Computed values

Within r2SCAN, monoclinic AlCaCuMg (C2/m, monoclinic) is found to have a principal component of the electric field gradient at the calcium site of 0.79 ×10²¹ V/m², an EFG asymmetry parameter η at the Ca site of 0.92, a magnitude of C$_Q$(Ca) of 0.775 MHz, a highest pure quadrupole resonance frequency of calcium of 0.151 MHz, a principal component of the electric field gradient at the magnesium site of -1.03 ×10²¹ V/m² and an EFG asymmetry parameter η at the Mg site of 0.15. Within r2SCAN, tetragonal CdF$_6$LiMg (P4$_2$nm, tetragonal) is found to have a theoretical band gap E$_g$ of 0.00 eV. K3TbDy2O6 (C2/m) was studied in r2SCAN, where its V/N equals 16.1 Å³ per atom. rhombohedral NaSe$_2$Ti (R$\bar{3}$m, rhombohedral) was studied in r2SCAN, where its unscreened Drude plasma energy equals 1.43 eV, its minimum unscreened ħω_p over polarizations equals 0.05 eV, its energy of the lowest plasmon mode equals 1.20 eV, its width of the transparent window on the high-energy side of the plasmon equals 0.82 eV, its solar-weighted absorptance of an optically thick sample equals 72 % and its T$_{vis}$ of a 10 nm film equals 67 %. monoclinic AcCs$_2$NpSe$_4$ (P2/m, monoclinic) was studied in r2SCAN+rVV10, where its principal component of the electric field gradient at the actinium site equals 13.1 ×10²¹ V/m² and its EFG asymmetry parameter η at the Ac site equals 0.40. Within r2SCAN, monoclinic HfNb (P2$_1$/m, monoclinic) is found to have a CIELAB lightness L* of 78, an a* value of 5, a b* (CIELAB color) of 7 and a CIELAB chroma C* of 9. Within r2SCAN, tetragonal Au$_4$BiIn$_3$Sr$_2$ (P$\bar{4}$m2, tetragonal) is found to have a shortest Au–In bond length of 2.67 Å, a shortest Au–Bi bond length of 2.91 Å and a shortest Sr–Au bond length of 3.61 Å. orthorhombic Au$_3$Cu$_4$Pd (Pmma, orthorhombic) was studied in r2SCAN, where its unscreened Drude plasma energy equals 6.97 eV, its minimum unscreened ħω_p over polarizations equals 6.27 eV, its LSPR quality factor −ε′/ε″ (λ = 633 nm) equals 0.84, its solar-weighted absorptance of an optically thick sample equals 27 %, its T$_{vis}$ of a 10 nm film equals 33 % and its spectral extent of optical hyperbolicity equals 0.00 eV. CsMnAs (P4/nmm) was studied in r2SCAN, where its average spin moment per Mn atom including induced moments equals 4.66 μB. Within r2SCAN, orthorhombic barium disilicide (Pnma, orthorhombic) is found to have a 5p-projected electron count per Ba site in the occupied bands of 6.0, a VBM-referenced center of mass of the occupied Ba 5p partial DOS of -13.34 eV, a 3p-projected electron count per Si site in the occupied bands of 3.1 and a VBM-referenced center of mass of the occupied Si 3p partial DOS of -2.19 eV. Within r2SCAN, orthorhombic B$_2$GaSc$_2$ (Cmmm, orthorhombic) is found to have a density of states at the Fermi level of 0.28 per eV per atom. Within r2SCAN+U+rVV10, rhombohedral Fr$_2$I$_6$V (R$\bar{3}$m, rhombohedral) is found to have an imaginary part of the dielectric constant due to interband transitions at 3 eV of 1.8 and an imaginary part of the dielectric constant due to interband transitions at 5 eV of 1.0. Within HSE06, CeI6In2Tl (R3, #146) is found to have a theoretical E$_g$^dir of 3.16 eV. monoclinic TaTe$_4$Ti (P2/m, monoclinic) was studied in r2SCAN+rVV10, where its principal component of the electric field gradient at the titanium site equals -3.61 ×10²¹ V/m², its EFG asymmetry parameter η at the Ti site equals 0.13, its magnitude of C$_Q$(Ti) equals 21.5 MHz, its highest pure quadrupole resonance frequency of titanium equals 4.61 MHz, its principal component of the electric field gradient at the tantalum site equals -18.1 ×10²¹ V/m² and its EFG asymmetry parameter η at the Ta site equals 0.18. orthorhombic NiSe$_3$SnZr (Cmcm, orthorhombic) was studied in r2SCAN+rVV10, where its 3d-projected electron count per Ni site in the occupied bands equals 8.9, its centroid of the occupied Ni 3d PDOS (E$_F$ = 0) equals -1.95 eV, its 4d-projected electron count per Zr site in the occupied bands equals 2.9, its 5s-projected electron count per Sn site in the occupied bands equals 1.9, its centroid of the occupied Sn 5s PDOS (E$_F$ = 0) equals -6.60 eV and its 5p-projected electron count per Sn site in the occupied bands equals 1.9. Within r2SCAN+rVV10, Cs2SnIBr5 (I4mm) is found to have a mean net atomic charge of Cs from Bader analysis of 0.85 e, a mean net atomic charge of Sn from Bader analysis of 1.71 e, a mean net atomic charge of I from Bader analysis of -0.47 e and a mean net atomic charge of Br from Bader analysis of -0.59 e. Within r2SCAN+rVV10, rhombohedral CsS$_8$Ta$_4$ (R$\bar{3}$m, rhombohedral) is found to have a real part of the dielectric function at 633 nm of -0.73 and an imaginary part of the relative permittivity at 633 nm of 2.5. monoclinic Co$_2$Ni$_8$Pt (C2/m, monoclinic) was studied in HSE06, where its theoretical band gap E$_g$ equals 0.00 eV. Within r2SCAN, rhombohedral Mg$_2$MnS$_8$Ti$_3$ (R$\bar{3}$m, rhombohedral) is found to have an ω$_p$ of 1.28 eV, an RMS Fermi velocity of 1.93 ×10⁵ m/s, an interconnect figure of merit ρλ of 61.7 ×10⁻¹⁶ Ω m², a ħω_p,min of 0.66 eV, a plasma frequency along the direction where it is highest of 1.50 eV and a ρλ along the most favorable axis of 47.0 ×10⁻¹⁶ Ω m². Within r2SCAN+rVV10, rhombohedral AmFrS$_2$ (R$\bar{3}$m, rhombohedral) is found to have a formation enthalpy of -1.83 eV per atom. Sr2ZrPt4Sn3 (P-4m2) was studied in r2SCAN, where its principal component of the electric field gradient at the strontium site equals 1.81 ×10²¹ V/m², its EFG asymmetry parameter η at the Sr site equals 0.72, its magnitude of C$_Q$(Sr) equals 13.3 MHz, its highest pure quadrupole resonance frequency of strontium equals 2.13 MHz, its principal component of the electric field gradient at the zirconium site equals 6.74 ×10²¹ V/m² and its EFG asymmetry parameter η at the Zr site equals 0.00. Within r2SCAN+U, triclinic FeNaO$_8$P$_2$ (P$\bar{1}$, triclinic) is found to have a mean Bader basin volume V$_{Bader}$ of Na of 8.5 Å3, a mean Bader basin volume V$_{Bader}$ of Fe of 7.4 Å3, a mean Bader basin volume V$_{Bader}$ of P of 2.9 Å3 and a mean Bader basin volume V$_{Bader}$ of O of 15.3 Å3. Within r2SCAN+rVV10, triclinic C$_9$H$_{10}$N$_2$S (P$\bar{1}$, triclinic) is found to have a shortest C–H bond length of 1.08 Å, a shortest C–N bond length of 1.33 Å and a shortest C–S bond length of 1.67 Å. tetragonal AuTh$_2$ (I4/mcm, tetragonal) was studied in r2SCAN, where its principal component of the electric field gradient at the thorium site equals -39.4 ×10²¹ V/m², its EFG asymmetry parameter η at the Th site equals 0.46, its magnitude of C$_Q$(Th) equals 2960 MHz and its highest pure quadrupole resonance frequency of thorium equals 855 MHz.